First-principles data

- MgSiPAs [R3m], +1.5% equibiaxial strain in (0001): DFT-PBEsol volume per atom 22.7 Å^3/atom
- AgCrS2 [C2/m], +2.4% biaxial strain in the (001) plane, other dimensions held: AM05 magnetization M 0.00 μB/atom
- BaCaRu2O6 [P4/mmm]: DFT-PBE spin polarization near EF -4.75 %
- AlSc3O6 [R3], +1.5% [0001] uniaxial strain: AM05 me* 2.34 m₀
- hexagonal diamond Sn [P63/mmc]: DFT-PBE bulk modulus 36 GPa [measured: Sn (β, I41/amd): bulk modulus = 58.2 GPa (293 K)]
- Hf2Zr3CN4 [R-3m], +0.5% equibiaxial strain in (0001): DFT-r2SCAN lattice parameter along the a axis 3.258 Å, c 39.53 Å, ρ 9.582 g/cm3, average nearest-neighbor distance ⟨dNN⟩ 2.290 Å, minimum distance from N to its nearest neighbors 2.285 Å, first-shell N bond distance (max.) 2.310 Å
- RbFeZrF7 [Cmcm]: PBE+U volume per atom 15.5 Å^3/atom
- Mg4SnSiO8 [P3m1], +1.5% [0001] uniaxial strain: rigid-ion Morse (force field) strain-induced change in total energy 1.828 meV per atom, tension-positive uniaxial stress 3.359 GPa
- TiNb2Mo5 [Cm], -1.6% equibiaxial strain in (001): DFT-r2SCAN first-shell Nb bond distance (max.) 3.291 Å, strain perpendicular to the (001) plane 1.601 %
- TiMoIrAg [Pmm2]: DFT-PBE volume per atom 15.7 Å^3/atom
- HgPSeS2, ultrathin sheet, in the unit cell of HgSbSeS2: DFT-PBEsol ionization potential (IP) 6.13 eV
- Mn2NiZn [P4/mmm], -1% [100] uniaxial strain: DFT-PBE density of states N(E) averaged over approximately EF ± 0.2 eV 0.713 states/eV per atom, average band velocity magnitude at EF 3.315 10⁵ m/s, spin polarization near EF -45.20 %, max. atomic spin moment ms 3.389 μ_B, strain-induced change in total energy 0.107 meV per atom, tension-positive uniaxial stress -0.286 GPa
- AlB3N4 [Pm], +2% [100] uniaxial strain: rev-vdW-DF2 (remark: doubtful) me* 0.77 m₀
- layered LiCoO2 [R-3m]: GW (G₀W₀@PBEsol) calculated Eg (direct) 1.863 eV
- W2Mo2S3Se5 [P3m1], at a pressure of 2 GPa: PBE+D3(BJ) lowest zone-center optical phonon frequency (negative if imaginary) 23.14 1/cm
- Ga4TeSeS2 [P3m1], -2% [1-100] uniaxial strain: PBE+D3(BJ) (remark: without LO-TO splitting) maximum zone-center phonon frequency (no LO-TO splitting) 339 1/cm
- ZrMoP2 [Imm2], +1% [001] uniaxial strain: PBE+rVV10L calculated electronic band gap 0.00 eV
- Ca5HfMn4O15 [R-3m]: PBE+U lattice parameter along the a axis 5.413 Å, c 33.57 Å
- ScRh6C2S2 [Pm], +3% equibiaxial strain in (100), other strain components zero: TPSS density of states N(E) averaged over approximately EF ± 0.4 eV 0.594 states/eV per atom
- Ge9Si [R3m], +2.4% equibiaxial strain in (0001), other strain components zero: Tersoff (force field) strain-induced change in total energy 15.19 meV per atom, average in-plane normal stress (+ tensile, − compressive) 4.303 GPa
- Ba3NiGe5O14 [P321]: DFT-r2SCAN magnetization M 0.09 μB/atom
- SnSi5C6 [Cm], +2.4% equibiaxial strain in (001), other strain components zero: DFT-PBE directional harmonic mean hole mass ⟨1/mh*⟩⁻¹ 0.561 m₀
- ZrWAl6 [C2/m]: DFT-r2SCAN (remark: doubtful: it includes the strain energy of another functional's geometry) formation energy per atom -0.34 eV atom⁻¹
- Li2CuW2O8 [P-1], -1.5% [100] uniaxial strain: DFT-PBE me* 1.14 m₀
- PbGe2SnTe5 [P3m1]: DFT (LDA) calculated electronic band gap 0.00 eV
- Al4Te2SeS [P3m1], at a pressure of 0.5 GPa: PBE+D3(BJ) lattice parameter along the a axis 3.847 Å, c 16.29 Å, ρ 3.772 g/cm3, average nearest-neighbor distance ⟨dNN⟩ 2.511 Å, minimum distance from Te to its nearest neighbors 2.619 Å, first-shell Te bond distance (max.) 2.619 Å
- MoNbRe2 [C2/m]: SevenNet-0 (machine-learned potential) polycrystalline shear modulus in the Voigt-Reuss-Hill approximation 41.29 GPa, Hill-averaged Young's modulus 118.4 GPa, polycrystalline Poisson's ratio ν (Hill average) 0.433, longitudinal sound velocity vl (polycrystalline) 4.911 km/s, aggregate shear-wave velocity VS 1.686 km/s, Debye characteristic temperature from elastic data 226.3 K
- SnGeSi5C5 [Cm], +2% equibiaxial strain in (001): vdW-DF-cx density of states N(E) averaged over approximately EF ± 0.4 eV 0.159 states/eV per atom
- SiSn [F-43m]: DFT-PBE ρ 4.364 g/cm3, average nearest-neighbor distance ⟨dNN⟩ 2.627 Å, lattice parameter along the a axis 6.068 Å, min. NN distance for Sn 2.627 Å
- Zr2CO [R-3m]: revTPSS calculated electronic band gap 0.00 eV
- Ga2NSb [P-4m2]: PET-OMAD-S (machine-learned potential) volume per atom 18.6 Å^3/atom
- PtPdSi [P-43m]: DFT-r2SCAN (remark: doubtful: it includes the strain energy of another functional's geometry) formation energy per atom -0.71 eV atom⁻¹